Computed values

AM05 gives CoFeNi2 (space group R-3m) ((0001) in-plane biaxial strain of -1.5%) a magnetic moment of 1.32 μB/atom.